Computed values

When Al(C2H5)2* + TaBr5* → Al(C2H5)2Br* + TaBr4* on Al3Ta(110) (Al termination) is calculated with harmonic transition-state theory on optB88-vdW//rev-vdW-DF2 (remark: the same calculation in rev-vdW-DF2 missed its lab check on barriers), the log₁₀(k_−1/s⁻¹), reverse step, per site with θ = 1 for each reacting adsorbate, T = 300 °C is -0.8.